## YAlI (space group P-3m1)
r2SCAN+D3(BJ) results
formation energy: -1.17 eV/atom

## SbSeO (space group I4/mmm)
LAK results
formation energy: -0.68 eV/atom

## Ta3VC4 (space group Pm-3m)
DFT-PBEsol results
formation energy: -0.61 eV/atom

## CaB<sub>2</sub>Se<sub>4</sub> (space group I4/m)
DFT-r2SCAN results
formation energy: -0.70 eV/atom

## NbMo<sub>2</sub>Te<sub>6</sub> (space group P-6m2)
vdW-DF3-opt1 results
formation energy: -0.28 eV/atom

## LiCuHgSiS4 (space group I-4)
DFT-r2SCAN results
formation energy: -0.75 eV/atom

## PdPbS (space group Pca21)
DFT-r2SCAN results
formation energy: -0.42 eV/atom

## InGaAlSb<sub>3</sub> (space group I4mm)
vdW-DF-cx results
remark: doubtful: it includes the strain energy of another functional's geometry
formation energy: 0.04 eV/atom

## Sb<sub>4</sub>SeS<sub>2</sub> (space group R-3m)
vdW-DF3-opt1 results
formation energy: -0.21 eV/atom

## TaPd<sub>9</sub>Ga<sub>2</sub> (space group I4/mmm), I4/mmm ordering, 56% unlike pairs
DFT-r2SCAN results
formation energy: -0.52 eV/atom

## In2PbMo2O8 (space group R-3m)
AM05 results
remark: doubtful: it includes the strain energy of another functional's geometry
formation energy: -1.62 eV/atom

## Ni<sub>2</sub>AuIn (space group Pm-3m)
DFT-HSE06 results
remark: doubtful: it includes the strain energy of another functional's geometry
formation energy: -0.08 eV/atom

## C12H4Cl4Se2S4 (space group P-1)
r2SCAN+rVV10 results
formation energy: 0.10 eV/atom

## Sc<sub>5</sub>Pt<sub>4</sub>Mg (space group P4/mmm)
DFT-r2SCAN results
formation energy: -1.08 eV/atom

## Zn2Cd3SeTe4 (space group Cm)
AM05 results
remark: doubtful: it includes the strain energy of another functional's geometry
formation energy: -0.32 eV/atom

## MnHfSb<sub>2</sub> (space group P-3m1)
AM05 results
remark: doubtful: it includes the strain energy of another functional's geometry
formation energy: -0.19 eV/atom

## In<sub>4</sub>BAs<sub>3</sub>Sb<sub>2</sub> (space group R3m)
PET-OMat-S (machine-learned potential) results
formation energy: 0.04 eV/atom

## Sc<sub>4</sub>ZrCd<sub>5</sub> (space group P4/mmm)
rev-vdW-DF2 results
remark: doubtful: it includes the strain energy of another functional's geometry
formation energy: -0.27 eV/atom

## Na<sub>2</sub>Li<sub>2</sub>HfS<sub>2</sub>O<sub>2</sub> (space group C2/m)
SCAN results
remark: doubtful: it includes the strain energy of another functional's geometry
formation energy: -2.05 eV/atom

## NaZnPbSb (space group F-43m)
MACE-MPA-0 (machine-learned potential) results
formation energy: -0.02 eV/atom

## CaLi4Sb2 (space group R-3m)
DFT-HSE06 results
formation energy: -0.86 eV/atom

## CdMg<sub>7</sub>S<sub>6</sub>Se<sub>2</sub> (space group P3m1)
PET-MAD-S 1.6 (machine-learned potential) results
formation energy: -1.51 eV/atom

## ZnAs<sub>2</sub> (space group P-3m1)
RPA@r2SCAN results
formation energy: 0.10 eV/atom
experimental value: ZnAs2 (P21/c): formation enthalpy -7.6 kcal/mol, or -0.11 eV/atom (298 K)

## C<sub>14</sub>H<sub>10</sub>N<sub>2</sub> (space group P2<sub>1</sub>/c)
PET-OMat-S (machine-learned potential) results
remark: doubtful: it includes the strain energy of another functional's geometry
formation energy: -0.04 eV/atom

## Ca<sub>2</sub>CoPtN (space group P4/mmm)
RPA@r2SCAN results
formation energy: -0.63 eV/atom

## PdAu2Al4 (space group R-3m)
SCAN results
remark: doubtful: it includes the strain energy of another functional's geometry
formation energy: -0.66 eV/atom

## Sb2Ga2Se3Te3 (space group P2/m)
MS-B86bl results
remark: doubtful: it includes the strain energy of another functional's geometry
formation energy: -0.15 eV/atom

## ScAl<sub>6</sub>BN<sub>8</sub> (space group P3m1)
rev-vdW-DF2 results
remark: doubtful: it includes the strain energy of another functional's geometry
formation energy: -1.41 eV/atom

## CuNi<sub>3</sub>Sn<sub>3</sub> (space group Cm)
PET-OMat-S (machine-learned potential) results
formation energy: -0.12 eV/atom

## Mo<sub>2</sub>Co<sub>5</sub>Ir (space group Amm2)
DFT-HSE06 results
remark: doubtful: it includes the strain energy of another functional's geometry
formation energy: 0.16 eV/atom

## InGaAl2BSb5 (space group Cm)
DFT-PBEsol results
formation energy: 0.08 eV/atom

## TaCo2 (space group Cmcm)
DFT-PBEsol results
formation energy: -0.21 eV/atom